interstitial boron impurity just beneath the (110) face of rhodium, 1.6 B atoms/nm², lowest-energy site 2.15–4.3 Å below the surface by RPBE on rescaled rev-vdW-DF2 geometries (remark: the same calculation in rev-vdW-DF2 missed its lab check on pure metals) → E$_{abs}$(B) vs. BH$_{3}$(g) − 3/2 H$_{2}$(g) (exothermic if < 0) -1.00 eV, energy relative to adsorbed B 0.55 eV
Al8SbAs7 [F-43m], interstitial Ru, an ordered alloy by DD-RSH-CAM (remark: a lower state may be missing; less sure for a partly filled d or f shell; a charge may not be stable; this method missed its lab check) → (2+/+) thermodynamic transition level above the valence band edge 0.26 eV, (2+/+) thermodynamic transition level below the conduction band edge 1.53 eV
hydroxylated ($\bar{1}$11) face of monoclinic-phase HfO$_{2}$ bearing 2.3 terminal and 2.3 bridging OH groups per square nanometer, surface Hf atom (bonded to 7 O, and to N of the adsorbate; 1.8 Å below the adsorbate-free surface's top heavy atom) beside intact adsorbed NH, surface coverage 0.76 nm⁻² by r²SCAN ΔSCF on r²SCAN+rVV10 geometries (remark: its lab check passed, but had no case like this; less sure for a transition metal in a compound) → ΔE$_{B}$(Hf 4f7/2) relative to the substrate line 0.11 eV, Hf 4f7/2 BE shift from the substrate line (initial-state part only) 0.01 eV, Hf 4f7/2 XPS shift due to final-state effects, measured from the substrate's own peak 0.10 eV
the reaction Cu(hfac)2(g) + 3 AlH3(N(CH3)3)(g) → CuAl(s) + 2 AlH2(hfac)(g) + 3 N(CH3)3(g) + 5/2 H2(g), hfac: hexafluoroacetylacetonate by RPBE//rev-vdW-DF2 (remark: this method missed its lab check, putting depositions too far uphill) → ΔE$_{elec}$ of reaction -3.68 eV, reaction free energy ΔG(T = 200 °C, p$_{i}$ = 1 bar for each gas) -6.09 eV, reaction free energy ΔG(T = 300 °C, p$_{i}$ = 1 bar for each gas) -6.55 eV, reaction free energy ΔG(T = 400 °C, p$_{i}$ = 1 bar for each gas) -7.01 eV
Si$_{2}$N$_{2}$O glass, reaction Si-N + CH3OH → Si-OCH3 + H-N of one molecule with one Si-N bond, at one 1.74 Å bond picked for a low product, with the attacked Si bonded to 1 O and 3 N, and the leaving N to 3 Si at angles of 115° and 121° to the bond, in the product by r²SCAN+rVV10 (remark: a learned potential made the glass; the attacked bond doesn't fully break) → d(Si–N) between the attacked and leaving atoms 1.97 Å, separation between the Si under attack and the incoming molecule's O 1.66 Å, d(O_molecule–H_transferred) 3.38 Å, interatomic distance between the departing N and the migrating H 1.03 Å
Nb-for-Rh substitution at the Σ5 (310)[001] symmetric tilt grain boundary in RhAl of CsCl type, solute coverage of one atom per 0.84 nm² by RPBE (remark: not checked against measurements) → Rice-Wang ΔW$_{sep}$ per solute, no solute migration to a better surface site after cleavage (< 0 embrittling) 1.13 eV
gas-phase dissociative ionization e⁻ + SiCl2(NMe2) → SiCl2 + NMe2⁺ (rearranged) + 2 e⁻ by ωB97M-V//ωB97X-D3(BJ) (remark: not checked against measurements) → thermochemical reaction threshold ΔE(0 K) 7.87 eV
a shorted capacitor of polar (Pca21) ZrO2 (001) between Mo(110) electrodes, 8 cation planes thick, bcc Mo strained to fit the film, abrupt single-domain model, polarization counted from cubic fluorite, with 1/2 O removed and 1/2 N added for each outermost cation at its top interface, polarized toward the top interface by RPBE on r²SCAN+rVV10 geometries (remark: not checked against measurements) → Φ$_{n}$(top interface) − Φ$_{n}$(stoichiometric top interface) -0.68 eV